{"compound": "monoclinic Ga6AsSb5", "space_group": "Cm, No. 8", "method": "PBE", "remark": "doubtful: it includes the strain energy of another functional's geometry", "formation enthalpy [eV/atom]": -0.17}
{"compound": "orthorhombic C (carbon)", "space_group": "Fmmm, No. 69", "system": "uniaxial strain ε = -1% along [100]", "method": "rev-vdW-DF2", "maximum first-shell bond length around carbon [angstrom]": 1.423, "average Poisson strain [%]": 0.106}
{"compound": "NbWS2Se2", "space_group": "P-6m2", "system": "+1% biaxial strain in the (0001) plane", "method": "rev-vdW-DF2", "electronic density of states near the Fermi level (within about 0.2 eV) [states/eV per atom]": 0.457}
{"compound": "orthorhombic zinc germanium dinitride", "system": "-2.4% (001) biaxial strain", "measured": "unstrained ZnGeN2 (Pna21): band gap = 3.2 eV", "method": "PBE", "calculated direct gap E_g,dir [eV]": 1.740}
{"compound": "cubic CsRbZrCl6", "space_group": "F-43m, No. 216", "method": "PBE", "remark": "without LO-TO splitting", "top zone-centre optical mode [cm⁻¹]": 310}
{"compound": "rhombohedral YAlS3", "space_group": "R-3c, No. 167", "method": "PBEsol", "D_calc [g/cm3]": 3.709, "average nearest-neighbor distance [angstrom]": 2.433, "unit cell dimension a [angstrom]": 6.630, "unit cell dimension c [angstrom]": 14.96, "average distance from the S site to its 2 nearest neighbors [angstrom]": 2.378}
{"compound": "WMo3N4", "space_group": "P2/m", "system": "-1% uniaxial strain along [010]", "method": "PBEsol", "maximum first-shell bond length around tungsten [angstrom]": 2.154, "average Poisson strain [%]": 0.259}
{"compound": "Ta3CB2", "space_group": "Amm2", "method": "PET-OMAD-S (machine-learned potential)", "formation enthalpy [eV/atom]": -0.42}